zinc-blende GaAs [F-43m], vanadium (V, which isn't a vacancy) on Ga's site, charge 0, spin 1, about Td symmetry, nucleus: As with 3 Ga at 2.45 to 2.46 Å and 1 V at 2.47 Å, 2.47 Å from the atom with the most spin, mean of 4 alike | PBEsol on HSE06 geometries | ⁷⁵As nuclear quadrupole coupling constant -72.8 MHz | atomic spin population (Voronoi partitioning) -0.030 electrons